Calculations on the gas-phase reaction GaF2Cl → GaF2 + Cl with r2SCAN-D4//PBE0-D3(BJ) (remark: not checked against measurements) yield an enthalpy of bond dissociation at 298 K of 396.2 kJ mol⁻¹.
With hybrid DFT (HSE06), we obtain for a Cr-for-Ba substitution (Cr_{Ba}) in tetragonal perovskite barium metatitanate (remark: the perfect host is probably unstable at 0 K; a further charge may be stable; this method missed its lab check) a lowest stable charge state of 0.00 e.
With ωB97M-V/C-PCM//B3LYP-D4, we obtain for the aqueous cleavage of the Sn-O bond of Sn(OH)3-OGa(OH)2(H2O) (a cluster model of an oxide of In, Ga, Zn or Sn, such as IGZO or ITO) by acid hydrolysis with H3O⁺ (3 further explicit waters, etchant at 1 mol/L, hydrolysis) (remark: this method missed its lab check; includes the metal's uptake of water; the metal may hold too few waters; forms with a further bridge, which can be much lower, were left out) a Gibbs free energy of the reactant complex relative to the separated reactants at 25 °C of -66.9 kJ mol⁻¹, a Gibbs energy of the transition state relative to the separated reactants (Sn-O breaks and H transfer, 25 °C) of -23.1 kJ/mol and a free energy of the product complex with respect to the isolated reactants at 25 °C of -56.6 kJ mol⁻¹.
Calculations on the gas-phase dissociative electron attachment e⁻ + Si(CF3)3 → Si(CF3)2 + CF3⁻ with B2GP-PLYP-D3(BJ)//ωB97X-D3(BJ) (remark: not checked against measurements) yield a thermochemical reaction threshold ΔE(0 K) of 0.62 eV.